DD-PBE0 on HSE06 geometries predicts that a Pd atom occupying a Mg lattice site in periclase (magnesium oxide) (charge +1, spin 1/2, about D4h symmetry, nucleus: Mg with 6 O at 2.05 to 2.11 Å, 4.26 Å from the atom with the most spin, mean of 2 alike) (remark: the isotropic part lacks core polarization) has an isotropic HFCC of magnesium-25 of -3.38 MHz and an anisotropic ²⁵Mg hyperfine coupling constant b (A∥ = a + 2b) of -0.51 MHz.